DFT results

Compound; Symmetry; Case; Method; Remark; CQ(¹¹⁵In) [MHz]; η_EFG; net unpaired spin inside the atomic Voronoi polyhedron [electrons]; s-projected spin magnetization within the atom's PAW sphere [electrons]; Integrated p spin density inside the atomic PAW sphere [electrons]; Atomic d spin population ρd (PAW sphere) [electrons]
bixbyite In₂O₃; Ia3̄, cubic; Mg_In-Ga_In complex, charge 0, spin 1/2, on the In site with 6 O at a mean 2.18 Å and the In site with 6 O at a mean 2.19 Å, about C1 symmetry, nucleus: In with 6 O at 2.11 to 2.33 Å, 2.33 Å from the atom with the most spin; DFT-HSE06; a lower, rearranged state exists; 195; 0.63; -0.005; -0.002; -0.004; -0.001